DFT results

compound, system, method, shortest bond from adsorbate Rh to surface Rh [Å], "d(C_ads–Rh_surf), shortest [Å]", "d(O_ads–Rh_surf), shortest [Å]", maximum C-C bond length within the adsorbate [Å], longest Rh-O bond length in the adsorbate [Å], longest C-O bond length in the adsorbate [Å]
Rh(acac)(CO)2 adsorbed on Rh(111), acac: acetylacetonate, rev-vdW-DF2, 2.50, 1.94, 2.25, 1.51, 2.19, 1.34